bare cubic TaN(100), distorted, surface Ta atom (bonded to 5 N, and to O of the adsorbate; level with the adsorbate-free surface's top heavy atom; one of 2 alike) beside reacted O2 (split into 2 × O (on Ta)), coverage 0.65 per nm² by RPBE ΔSCF on r²SCAN+rVV10 geometries (remark: its lab check passed, but had no case like this; the thin slab distorts; the surface is metastable, as it has a lower form; the slab is probably too thin, so it may be 0.4 eV off; its calibration, in a metal, may not carry over; other products may be lower) → Fermi-referenced Ta 4f7/2 XPS binding energy calibrated to a single measured peak 24.31 eV